{"compound": "monoclinic Ta₂Nb₃C₄", "space_group": "C2/m", "system": "interstitial beryllium", "method": "r2SCAN", "binding energy of a single interstitial Be atom [eV]": -1.22, "excess volume of the cell with one added Be atom over the pristine cell [Å3]": 7.6, "net cell magnetic moment change ΔM for one added Be atom [Bohr magnetons]": 0.00}
{"compound": "orthorhombic La₃InO₆", "space_group": "Cmc2₁", "method": "r2SCAN+rVV10", "compression modulus [GPa]": 123}
{"compound": "tetragonal K₃O(NO₂)", "space_group": "I4cm", "method": "r2SCAN", "compression modulus [GPa]": 25}
{"compound": "tetragonal RuZn₄(231)", "space_group": "I4/m", "method": "r2SCAN", "work function [eV]": 4.36}
{"compound": "sinoite (disilicon dinitride oxide)", "method": "evGW0", "theoretical bandgap [eV]": 7.97}
{"compound": "monoclinic Ag₄CdSi₂S₇", "space_group": "Cc", "method": "r2SCAN", "theoretical minimum direct band gap [eV]": 2.00}
{"compound": "triclinic Cu₂ZnSnTeSe₃", "space_group": "P1", "method": "HSE06", "theoretical minimum direct band gap [eV]": 0.75, "theoretical SOC-corrected band gap [eV]": 0.63}
{"compound": "hexagonal Sc₂InS", "space_group": "P6₃/mmc", "method": "r2SCAN, harmonic", "min ω_opt(Γ) (r2SCAN, < 0 if imaginary) [cm^-1]": 64, "frequency of the top phonon branch at Γ at the r2SCAN level, ignoring LO-TO splitting [cm^-1]": 354, "ω_min at cell-doubling q-points (r2SCAN, negative if imaginary) [cm^-1]": 39, "wavenumber of the largest imaginary mode at the r²SCAN level (written as negative, 0 if absent) [cm^-1]": 0, "highest frequency in the r²SCAN phonon dispersion [cm^-1]": 370, "average phonon frequency (r2SCAN) [cm^-1]": 198}
{"compound": "rhombohedral Zr₄O(21̄1̄6)", "space_group": "R3̄", "method": "r2SCAN", "work function [eV]": 3.71}
{"compound": "rhombohedral YMgCu₁₀(112̄3)", "space_group": "R3m", "method": "r2SCAN", "specific surface energy [J/m^2]": 1.53}
{"compound": "triclinic Ni₅Pt₆", "space_group": "P1", "method": "r2SCAN", "ρ [g cm⁻³]": 16.38, "formation energy ΔEcp relative to the most competing phases [meV atom⁻¹]": 48, "cohesive energy Ec [eV/atom]": 5.30, "density of states at the Fermi energy [per eV per atom]": 0.79}
{"compound": "orthorhombic Ba₂Ge₂Se₅", "space_group": "Pnma", "method": "r2SCAN", "theoretical bandgap [eV]": 1.66}
{"compound": "orthorhombic La₃CO₂", "space_group": "Immm", "method": "r2SCAN", "compression modulus [GPa]": 117}
{"compound": "triclinic Cd₈Al₈Sb₇PTe₈(012̄)", "space_group": "P1", "method": "r2SCAN", "specific surface energy [J/m^2]": 0.52}
{"compound": "rhombohedral Li₈As₂Se", "space_group": "R3̄m", "method": "the study of doping limits (r2SCAN+rVV10, against HSE06's band edges)", "Fermi-level limit for hole doping, measured upward from the top of the valence band [eV]": -0.12, "n-type doping limit below the conduction band minimum [eV]": -0.069}
{"compound": "InGaO₃ II", "method": "derived from a search for surface states (r2SCAN)", "semilocal Eg(surface)/Eg(bulk) [%]": 67}
{"compound": "Bi8In4TaNb3O28", "space_group": "P2/m", "method": "HSE06", "formation energy from the elements [eV/atom]": -1.75}
{"compound": "ZnGa3ON3", "space_group": "Pmn21", "method": "r2SCAN", "ρ [g cm⁻³]": 6.01, "formation energy ΔEcp relative to the most competing phases [meV atom⁻¹]": 5, "cohesive energy Ec [eV/atom]": 4.30}
{"compound": "tetragonal barium cyanamide", "method": "HSE06", "formation energy from the elements [eV/atom]": -0.80, "measured": "BaCN2 (phase not stated): formation enthalpy -63.8 kcal/mol (298 K)"}
{"compound": "orthorhombic InSbS₃", "space_group": "Cmc2₁", "method": "r2SCAN", "electronic contribution to the dielectric constant from r2SCAN": 9.10}
{"compound": "cubic barium zirconate", "space_group": "Pm3̄m", "method": "the study of doping limits (r2SCAN, against HSE06's band edges)", "Fermi-level limit for hole doping, measured upward from the top of the valence band [eV]": 0.88}
{"compound": "CaGe2O5", "space_group": "P-1", "method": "r2SCAN+rVV10", "theoretical bandgap [eV]": 3.52}
{"compound": "orthorhombic KCu₂NbSe₄", "space_group": "Ama2", "method": "HSE06", "theoretical minimum direct band gap [eV]": 2.29}
{"compound": "orthorhombic CoMoSeO₆", "space_group": "P2₁2₁2", "method": "r2SCAN+U+rVV10", "exfoliation energy normalised by in-plane area [meV/Å^2]": 31.7, "exfoliation energy without dispersion correction [meV/Å^2]": 12.15}